Formula	Space group	Case	Method	Cell volume per atom [A^3/atom]
TiVO3	R3c	-	DFT-r2SCAN	10.3
cubic magnesium zinc scandium oxide (MgZnSc₄O₈)	F4̄3m	-	MACE-MPA-0 (machine-learned potential)	12.2
cubic In₂Cu intermetallic	Fm3̄m	at 20 GPa	PW91	17.8
trigonal scandium aluminum nitride (Sc₅Al₃N₈)	P3m1	-	DFT-PBEsol	12.0